{"compound": "orthorhombic CaS3", "space_group": "Aea2, No. 41", "method": "SOGGA", "remark": "without LO-TO splitting", "highest optical phonon frequency at Γ [cm-1]": 485}
{"compound": "tetragonal CaNiPdSi2", "space_group": "I-4m2, No. 119", "method": "PET-OMat-S (machine-learned potential)", "mean atomic volume [Å³ per atom]": 16.6}
{"compound": "LaAlSeS", "space_group": "Pm", "method": "PBEsol", "frequency of the lowest Γ-point optical mode (negative values denote imaginary frequencies) [cm-1]": 114.1}
{"compound": "orthorhombic Ca3CdO4", "space_group": "Pmmm, No. 47", "system": "-0.5% biaxial strain in the (001) plane", "method": "r2SCAN+D3(BJ)-ATM", "ε_s": 14.1}
{"compound": "B2NP", "space_group": "P-4m2", "system": "+0.8% biaxial strain in the (001) plane", "method": "PBEsol", "ε_⊥ (normal to the (001) plane) [%]": -0.377}
{"compound": "orthorhombic Hf3VC4", "space_group": "Pmmm, No. 47", "method": "PBEsol", "elastic-constant Debye temperature T_D [K]": 591.2}
{"compound": "tetragonal SrMgAsBr", "space_group": "P4/nmm, No. 129", "method": "LDA", "remark": "doubtful: it includes the strain energy of another functional's geometry", "E_form [eV atom⁻¹]": -1.38}
{"compound": "tetragonal TiVN", "space_group": "P4/mmm, No. 123", "method": "LDA", "mean atomic volume [Å³ per atom]": 11.0}